With SevenNet-l3i5 (machine-learned potential), we obtain for NaAg2 (Fd-3m) a lowest optical phonon at the zone centre (negative if imaginary) of 48.56 cm⁻¹.
With DFT-PBEsol, we obtain for stishovite (silicon dioxide) (at p = 5 GPa) a lowest optical phonon at the zone centre (negative if imaginary) of 210.3 cm⁻¹.